Calculated properties

amorphous In-Ga oxide (In:Ga = 3:1), In atom (neighbours O at 2.07, 2.11, 2.15, 2.18, 2.26 and 2.40 Å; nearest metal In at 3.16 Å; 3.19 Å from the defect) at interstitial H (charge +1; as a hydroxyl; nearest metals In at 2.5 Å, In at 2.7 Å, In at 2.9 Å, In at 3.2 Å and In at 3.3 Å) / r²SCAN (remark: such values missed their lab check, which had only other elements; a learned potential made the glass) / QCC C_Q for In-115 195 MHz / electric-field-gradient (EFG) asymmetry η 0.73
amorphous In-Zn mixed oxide with a molar In-to-Zn ratio of 5:1, In atom (neighbours O at 2.07, 2.09, 2.09 and 2.12 Å; nearest metal In at 3.21 Å; 2.21 Å from the defect) at an O vacancy (charge +2; the missing O was bonded to 3 In; nearest metals In at 2.2 Å, In at 2.4 Å, In at 2.7 Å, Zn at 2.9 Å and In at 3.4 Å) / HSE06 on r2SCAN geometries (remark: such values missed their lab check, which had only other elements; a learned potential made the glass) / QCC C_Q for In-115 393 MHz / electric-field-gradient (EFG) asymmetry η 0.42
amorphous In-Ga-Zn oxide (In:Ga:Zn = 2:3:1), In atom (bonded to 6 O; 3.78 Å from the defect) at an O vacancy holding one H (charge +1; as H on metal; the missing O was bonded to 2 In and 2 Ga; nearest metals In at 2.1 Å, Ga at 2.2 Å, Ga at 2.4 Å, In at 2.5 Å and Zn at 2.9 Å) / HSE06 on r2SCAN geometries (remark: such values missed their lab check, which had only other elements; a learned potential made the glass) / QCC C_Q for In-115 -136 MHz
amorphous In-Zn mixed oxide with a molar In-to-Zn ratio of 1:1, In atom (bonded to 6 O; 3.55 Å from the defect) at interstitial H (charge -1; as a hydroxyl; nearest metals Zn at 2.5 Å, Zn at 2.6 Å, Zn at 2.7 Å, In at 2.9 Å and Zn at 3.2 Å) / r²SCAN (remark: such values missed their lab check, which had only other elements; a learned potential made the glass; it may ionize in a larger cell; metals trap two of the electrons, and in HSE06 such forms are almost never as stable as charge +1) / QCC C_Q for In-115 -137 MHz / electric-field-gradient (EFG) asymmetry η 0.22
amorphous In-Ga-Zn-O (In:Ga:Zn = 2:1:3), In atom (bonded to 5 O; 3.90 Å from the defect) at interstitial H (charge +1; as a hydroxyl; nearest metals Ga at 2.5 Å, In at 2.5 Å, Ga at 2.8 Å, Zn at 2.9 Å and In at 2.9 Å) / HSE06 on r2SCAN geometries (remark: such values missed their lab check, which had only other elements; a learned potential made the glass) / QCC C_Q for In-115 -162 MHz
amorphous In-Ga-Zn-O (In:Ga:Zn = 1:2:1), In atom (bonded to 6 O; to 5 O without the defect; 3.86 Å from the defect) at an O vacancy holding one H (charge +1; as H on metal; the missing O was bonded to 1 In and 2 Zn; nearest metals Zn at 1.9 Å, In at 1.9 Å, Zn at 1.9 Å, Ga at 3.5 Å and Ga at 3.7 Å) / LAK on r2SCAN geometries (remark: such values missed their lab check, which had only other elements; a learned potential made the glass; includes a lasting rearrangement of the glass) / QCC C_Q for In-115 184 MHz
non-crystalline In2O3, In atom (bonded to 5 O; 3.98 Å from the defect) at an O vacancy with one H 2.8 Å away (charge -1; as H on metal; the missing O was bonded to 4 In; the metals nearest to the vacant site are In at 1.8 Å, In at 2.1 Å, In at 2.1 Å, In at 2.6 Å and In at 3.7 Å) / LAK on r2SCAN geometries (remark: such values missed their lab check, which had only other elements; a learned potential made the glass; it may ionize in a larger cell; metals trap two of the electrons, and in HSE06 such forms are almost never as stable as charge +1) / QCC C_Q for In-115 126 MHz
amorphous In-Ga mixed oxide with a molar In-to-Ga ratio of 2:1, In atom (bonded to 6 O; to 5 O without the defect; 3.58 Å from the defect) at an O vacancy (charge +2; the missing O was bonded to 2 In and 1 Ga; nearest metals Ga at 1.9 Å, In at 2.5 Å, In at 2.8 Å, In at 3.2 Å and In at 3.6 Å) / r²SCAN (remark: such values missed their lab check, which had only other elements; a learned potential made the glass; includes a lasting rearrangement of the glass) / QCC C_Q for In-115 -95 MHz / electric-field-gradient (EFG) asymmetry η 0.41
amorphous In-Zn oxide (In:Zn = 2:1), In atom (bonded to 5 O; 3.58 Å from the defect) at an O vacancy holding one H (charge +1; as H on metal; the missing O was bonded to 3 In; nearest metals In at 2.0 Å, In at 2.3 Å, In at 3.4 Å, In at 3.6 Å and In at 3.8 Å) / r²SCAN (remark: such values missed their lab check, which had only other elements; a learned potential made the glass) / QCC C_Q for In-115 -164 MHz / electric-field-gradient (EFG) asymmetry η 0.44
amorphous In-Ga-Zn-O (In:Ga:Zn = 3:1:1), In atom (bonded to 5 O and 2 H; to 6 O without the defect; 1.94 Å from the defect) at an O vacancy holding two H (charge 0; as two H on metals; the missing O was bonded to 3 In and 1 Zn; nearest metals In at 2.1 Å, In at 2.1 Å, Zn at 2.3 Å, In at 2.5 Å and Zn at 2.9 Å) / r²SCAN (remark: such values missed their lab check, which had only other elements; a learned potential made the glass) / QCC C_Q for In-115 -106 MHz / electric-field-gradient (EFG) asymmetry η 0.62
amorphous In-Ga-Zn-O (In:Ga:Zn = 3:1:2), In atom (bonded to 6 O; 2.98 Å from the defect) at interstitial H (charge -1; as a hydroxyl; nearest metals Ga at 2.3 Å, In at 2.6 Å, In at 2.8 Å, In at 2.8 Å and Ga at 3.0 Å) / r²SCAN (remark: such values missed their lab check, which had only other elements; a learned potential made the glass; it may ionize in a larger cell; metals trap two of the electrons, and in HSE06 such forms are almost never as stable as charge +1) / QCC C_Q for In-115 187 MHz / electric-field-gradient (EFG) asymmetry η 0.72
amorphous In-Ga mixed oxide with a molar In-to-Ga ratio of 1:2, In atom (bonded to 5 O; 3.08 Å from the defect) at an O vacancy holding one H (charge -1; as H on metal; the missing O was bonded to 3 Ga; nearest metals Ga at 1.6 Å, Ga at 2.1 Å, Ga at 2.9 Å, In at 3.1 Å and In at 3.4 Å) / r²SCAN (remark: such values missed their lab check, which had only other elements; a learned potential made the glass; metals trap two of the electrons, and in HSE06 such forms are almost never as stable as charge +1; includes a lasting rearrangement of the glass) / QCC C_Q for In-115 189 MHz / electric-field-gradient (EFG) asymmetry η 0.88